Calculated properties

- LuCuAs2 (space group No. 129): HSE03 calculated bandgap energy 0.0 eV
- ordered Zr0.25Ti0.75N (space group No. 139), (1 0 0) surface, 4.3 Å thick layer: EV93 calculated bandgap energy 0.0 eV
- VWMoRu (space group No. 216), (1 1 0) surface, 6.5 Å thick layer: HSE06 calculated bandgap energy 0.0 eV
- Mg2ZnO3 (space group No. 40), (0 1 0) surface, 11.9 Å thick layer: HSE06 calculated bandgap energy 3.7 eV